Computed values

## bare (0001) face of cobalt, reaction CoCp2 → C10H9Co* + H* (by C-H scission; CoCp2 = bis(cyclopentadienyl)cobalt), simulation cell cross-section 0.84 nm²
RPBE//r2SCAN+rVV10 results
remark: r2SCAN+rVV10 missed its lab check on barriers; crowded by its periodic images; the adsorbed molecule has a nearly broken bond
reaction barrier from the adsorbed state: -0.56 eV

## hydrogen-passivated silicon (001) 2×1 surface having SB steps with rebonded edge atoms, reaction SiH4(g) + H* → SiH3* + H2(g) (exchange with a surface group; the molecule's Si atom gives one of its own H atoms to the leaving group, and takes the surface's) at a surface Si atom that is rebonded to a step, periodic surface cell, 4.73 nm²
rev-vdW-DF2//r2SCAN+rVV10 results
remark: not checked against measurements
energy barrier measured from the adsorbed state: 2.17 eV
transition-state energy relative to the separated reactants: 1.96 eV
activation energy of the reverse reaction starting from the adsorbed products: 2.23 eV
max(Ej − Ei) over all states i and later states j of the reaction path, including the desorbed state: 2.17 eV

## a-SiO2 slab with a surface OH concentration of 4.1 per nm², reaction O-H* + SiH2Me2 → O-SiHMe2* + H2 (first ligand exchange), slab area 1.45 nm² per cell
RPBE//r2SCAN+rVV10 results
remark: r2SCAN+rVV10 missed its lab check on barriers; one patch of a glass that a learned potential made
reaction barrier with respect to the adsorbed initial state: 1.65 eV
transition-state energy relative to the separated reactants: 1.80 eV
Ea,rev (from adsorbed products): 2.39 eV
overall barrier Eb (biggest climb from any state to a downstream state, up to and including desorption): 1.80 eV

## amorphous Ta2O5 surface bearing 4.7 OH groups per nm², reaction C5H7O2* + H2O → Hacac + OH* at a full inhibitor layer of acetylacetone (enol) (bound by Hacac + OH* → C5H7O2* + H2O; 3.1 per nm²), simulation cell cross-section 1.27 nm²
optB88-vdW//r2SCAN+rVV10 results
remark: r2SCAN+rVV10 missed its lab check on layers' densities and losses; one patch of a glass that a learned potential made; the slab has a lower form; the top comes before the co-reactant splits
reaction barrier from the adsorbed state: 0.49 eV
transition-state energy relative to the separated reactants: -0.06 eV

## clean Ge(001)-(2×1), reaction GeH4(g) → GeH3* + H* (dissociative adsorption; GeH3 goes to the Ge atom and H to the Ga atom) at the two atoms of one dimer (bare Ge and bare Ga), periodic surface cell, 2.56 nm²
rev-vdW-DF2//r2SCAN+rVV10 results
remark: r2SCAN+rVV10 missed its lab check on barriers; a lower path may exist
energy barrier measured from the adsorbed state: 0.86 eV
transition-state energy relative to the separated reactants: 0.55 eV
reverse barrier: 1.40 eV
overall barrier height, largest energy difference between any state and a later, higher one: 0.86 eV

## hydroxylated α-Al2O3(0001), with 15.3 bridging OH per nm², reaction O-MoCl4* + H2O → O-MoCl3(OH)* + HCl (co-reactant's ligand exchange; following O-H* + MoCl5 → O-MoCl4* + HCl; the grafted Mo is bonded to one O of the surface), 1.37 nm² cell
HSE06-D3(BJ)//r2SCAN+rVV10 results
remark: r2SCAN+rVV10 missed its lab check on barriers
energy barrier measured from the adsorbed state: 0.89 eV
transition-state energy relative to the separated reactants: 0.19 eV
activation energy of the reverse reaction starting from the adsorbed products: 0.42 eV
max(Ej − Ei) over all states i and later states j of the reaction path, including the desorbed state: 1.05 eV

## bare Ge(100), with buckled dimers (p(2×2)), etch step CH3Cl(g) → CH3 (on 1 Ge) + Cl (on 1 Ge) (CH3Cl breaking its C-Cl bond), 1.28 nm² cell
rev-vdW-DF2//r2SCAN+rVV10 results
remark: not checked against measurements
energy barrier from the adsorbed state: 0.29 eV
transition-state energy relative to the separated reactants: -0.15 eV
reverse barrier: 1.86 eV
maximum energy climb along the reaction path, from any state to a later one: 0.29 eV

## Si0.5Ge0.5(100)-(2×1), with one H on each dimer atom, etch step (*Ge)2(*SiH)GeH + HF(g) → (*Ge)(*SiH)GeHF + *GeH (HF breaking the Ge-Ge back bond), 1.22 nm² cell
rev-vdW-DF2//r2SCAN+rVV10 results
remark: r2SCAN+rVV10 missed its lab check on barriers; one random arrangement of the alloy
energy barrier from the adsorbed state: 1.56 eV
transition-state energy relative to the separated reactants: 1.38 eV
reverse barrier: 1.05 eV
maximum energy climb along the reaction path, from any state to a later one: 1.56 eV

## amorphous-phase HfO2, θ(F) = 6.7 nm⁻², ligand transfer F* + Ga(NMe2)3 → NMe2* + GaF(NMe2)2, which hands NMe2 to a top Hf atom (originally bonded to 5 F and 1 O), 1.19 nm^2 surface supercell
RPBE//r2SCAN+rVV10 results
remark: r2SCAN+rVV10 missed its lab check on barriers; a higher saddle may lie on the way; a lower path may exist; one patch of a glass that a learned potential made; the surface is metastable, as it has a lower form
energy barrier from the adsorbed state: 1.45 eV
transition-state energy relative to the separated reactants: 1.15 eV
Ea,rev (from the adsorbed products): 0.67 eV

## β-Si3N4(0001) with NH2 and NH coverages of 6.0 and 6.0 nm⁻², etch step (*N)2(*NH)Zr(NH2) + HF(g) → (*N)2(*NH)ZrF + NH3(g) (HF replacing NH2; Zr in place of the reacting Si atom; the site also has a dative bond to *NH), supercell cross-section 1.50 nm²
RPBE//r2SCAN+rVV10 results
remark: r2SCAN+rVV10 missed its lab check on barriers; a barrierless path may exist; a higher saddle may lie on the way; the saddle covers only a later part of the step; the saddle may be that of another motion
barrier height above the first point on the reaction path: 0.19 eV
transition-state energy relative to the separated reactants: -1.31 eV
max(E_later − E_earlier) over all pairs of states on the reaction pathway, desorption included: 0.19 eV

## otherwise H-covered 4H-SiC(000-1), reaction C3H8(g) → CH(CH3)2* + H* (dissociative adsorption) at two neighbouring top atoms (bare C and bare C), 0.98 nm² cell
rev-vdW-DF2//r2SCAN+rVV10 results
remark: r2SCAN+rVV10 missed its lab check on barriers; a lower path may exist; a spin crossing wasn't calculated
energy barrier measured from the adsorbed state: 0.37 eV
transition-state energy relative to the separated reactants: 0.06 eV
reverse barrier: 3.14 eV
overall barrier height, largest energy difference between any state and a later, higher one: 0.37 eV

## bare (111) face of iridium, reaction Ru(tmm)(CO)3 → Ru(tmm)(CO)2* + CO* (Ru(tmm)(CO)3 = tricarbonyl(trimethylenemethane)ruthenium), simulation cell cross-section 1.02 nm²
r2SCAN+rVV10 results
remark: this method missed its lab check on barriers; the adsorbed molecule has a nearly broken bond
reaction barrier from the adsorbed state: 0.40 eV

## (111) face of TiN with a complete NH adlayer in the bulk-continuation nitrogen sites, reaction N-H* + MoO2Cl2 → N-MoO2Cl* + HCl, simulation cell cross-section 0.93 nm²
optB88-vdW//r2SCAN+rVV10 results
remark: r2SCAN+rVV10 missed its lab check on barriers; crowded by its periodic images; the adsorbed molecule is an ion
reaction barrier from the adsorbed state: 1.25 eV